Simulation summary

Task: estimate the DFT-PBEsol result for K6H4ClF (C2/m).
Answer: energy of formation -0.91 eV per atom

Q: What does DFT-PBEsol give for RbAgCdS2 (P2/c)?
A: The energy of formation is -0.66 eV per atom.

Q: What does DFT (LDA) give for Hf₃PdCoCuAl₃ (P6̄, #174) (remark: doubtful: it includes the strain energy of another functional's geometry)?
A: The energy of formation is -0.62 eV per atom.

Q: What does DFT-PBEsol give for SrSnZr₂O₆ (R3, #146) (remark: doubtful: two programs disagree under PBEsol)?
A: The energy of formation is -2.93 eV per atom.